Computed values

bct In(101) on a tetragonal AgAlS2(101) substrate | r²SCAN+rVV10 | minimum interfacial distance: 2.59 Å | interface dipole: -0.980 eV
hexagonal Ti(0001) on a hexagonal BaAgSb(10-10) substrate | r²SCAN+rVV10 | minimum interfacial distance: 2.56 Å | interface dipole: 1.06 eV
P63/mmc Ti(0001) on 6H SiC(10-10) | r²SCAN+rVV10 | minimum interfacial distance: 2.24 Å | interface dipole: 0.123 eV
TiSi2(010) (Cmcm) on a rhombohedral BaSnF6(11-20) substrate | r²SCAN+rVV10 | minimum interfacial distance: 1.90 Å | interface dipole: -0.256 eV
Im-3m W(100) on Fm-3m CaO(100) | r²SCAN+rVV10 | minimum interfacial distance: 2.34 Å | interface dipole: 3.72 eV
AlB2-type ThNi2(0001) on a B1 MgO(100) substrate | r²SCAN+rVV10 | minimum interfacial distance: 2.09 Å | interface dipole: 1.83 eV
face-centered cubic Pt(111) on a rhombohedral In6WO12(0001) substrate | r²SCAN+rVV10 | minimum interfacial distance: 2.02 Å | interface dipole: 0.521 eV
cubic ScAl3(100) on a tetragonal ZnF2(110) substrate | r²SCAN+rVV10 | minimum interfacial distance: 1.87 Å | interface dipole: -1.62 eV
orthorhombic ZrSi(010) on a B1 MgO(100) substrate | r²SCAN+rVV10 | minimum interfacial distance: 2.12 Å | interface dipole: 1.28 eV
face-centered cubic Al(100) on an orthorhombic SrHfO3(001) substrate, lattice match 4 | r²SCAN+rVV10 | minimum interfacial distance: 1.81 Å | interface dipole: 1.96 eV
C49 ZrSi2(010) on a cubic SrO(100) substrate | r²SCAN+rVV10 | minimum interfacial distance: 2.26 Å | interface dipole: 2.72 eV
cubic ScN(100) on a SiC(100) (F-43m) substrate, lattice match 2 | r²SCAN+rVV10 | minimum interfacial distance: 1.46 Å
Pm-3m YB6(110) on Fm-3m MgO(100), fit 2 | r²SCAN+rVV10 | minimum interfacial distance: 1.51 Å | interface dipole: 3.03 eV
face-centered cubic Au(110) on a trirutile-type Bi2MgO6(110) substrate | r²SCAN+rVV10 | minimum interfacial distance: 2.12 Å | interface dipole: -1.81 eV
F-43m CdS(110) on Pn-3m Cu2O(110) | r²SCAN+rVV10 | minimum interfacial distance: 2.14 Å
orthorhombic YGe(001) on an antifluorite K2Te(110) substrate | r²SCAN+rVV10 | minimum interfacial distance: 3.06 Å | interface dipole: 0.784 eV
tetragonal Sn(110) on a cubic Na2S(111) substrate | r²SCAN+rVV10 | minimum interfacial distance: 2.70 Å | interface dipole: 2.09 eV
TiO2(112) (I41/amd) on a cubic Cu3TaS4(100) substrate | r²SCAN+rVV10 | minimum interfacial distance: 1.88 Å
tetragonal MoO2(100) on a trigonal MgI2(0001) substrate, lattice match 2 | r²SCAN+rVV10 | minimum interfacial distance: 3.27 Å | interface dipole: 0.676 eV
hexagonal WC(11-20) on a rhombohedral CaCO3(0001) substrate | r²SCAN+rVV10 | minimum interfacial distance: 2.06 Å | interface dipole: 0.779 eV
orthorhombic LaRh(010) on a cubic NaCl(100) substrate, lattice match 2 | r²SCAN+rVV10 | minimum interfacial distance: 3.11 Å | interface dipole: 0.807 eV
Fm-3m Pt(110) on Pnma Sb2S3(100) | r²SCAN+rVV10 | minimum interfacial distance: 2.25 Å | interface dipole: 0.382 eV
α-CaF2(111) on a cubic Si(111) substrate, lattice match 3 | r²SCAN+rVV10 | minimum interfacial distance: 1.75 Å
trigonal Ta2C(01-11) on a cubic C(100) substrate | r²SCAN+rVV10 | minimum interfacial distance: 1.52 Å